According to r2SCAN+SOC, the BaSr4Zn (101) surface (P4/mmm) (11.6 Å thick layer) has a surface energy of 0.48 J/m².
According to HISS, the MgSc5Ir4 (110) surface (P4/mmm) (8.9 Å thick layer) (remark: doubtful: it includes the strain energy of another functional's geometry) has a surface energy of 1.94 J/m².
According to DFT-r2SCAN, the BaYCo4P4 (101) surface (P4/mmm) (10.6 Å thick layer) has a surface energy of 1.19 J/m².
At the DFT (LDA) level, the ordered In0.2Ga0.6Al0.2P (010) surface (Cm) (5.9 Å thick layer) (remark: doubtful: it includes the strain energy of another functional's geometry) shows a surface energy of 1.01 J/m².
According to DFT-PBEsol, the NbSn (001) surface (Cmcm) (17.7 Å thick layer) has a surface energy of 2.03 J/m².
At the DFT-HSE06 level, the Pb5SnS4Se2 (10-10) surface (P-3m1) (3.6 Å thick layer) (remark: doubtful: it includes the strain energy of another functional's geometry) shows a surface energy of 0.43 J/m².
At the BLYP level, the ordered Hf0.5Ti0.5WO4 (001) surface (Immm) (10.3 Å thick layer) (remark: doubtful: it includes the strain energy of another functional's geometry) shows a surface energy of 0.85 J/m².
According to PET-OMat-S (machine-learned potential), the (110) surface of NiVO4 (C2/c) (13.6 Å film) has a surface energy of 0.39 J/m².
According to DFT-PBEsol, the (001) surface of AgCu4 (C2/m) (12.4 Å film) has a surface energy of 1.86 J/m².
According to DFT (LDA), the (100) surface of TiAl6 (C2/m) (14.2 Å film) (remark: doubtful: it includes the strain energy of another functional's geometry) has a surface energy of 1.04 J/m².
According to r2SCAN+SOC, the Y2Pt6Si (0001) surface (R-3m) (11.5 Å thick layer) (remark: doubtful: it includes the strain energy of another functional's geometry) has a surface energy of 1.05 J/m².
According to r2SCAN+SOC, the ordered BeHg0.5Zn0.5Te2 (11-20) surface (P3m1) (8.3 Å thick layer) (remark: doubtful: it includes the strain energy of another functional's geometry) has a surface energy of 0.16 J/m².